## La2VCrO6 (space group P21/c, no. 14)
r²SCAN results
highest spin moment of any atom: 2.770 μB

## PdPtGeSi (space group Pm)
r²SCAN results
mean atomic volume: 15.6 Å³ per atom

## ordered GaSe0.75S0.25 (space group P3m1, no. 156)
r2SCAN+D3(BJ) results
mean atomic volume: 23.7 Å³ per atom

## WO3 (space group Cmcm), +1.5% shear strain between [001] and [100]
PBE results
remark: doubtful
m_h* (harmonic average over directions): 1.649 m0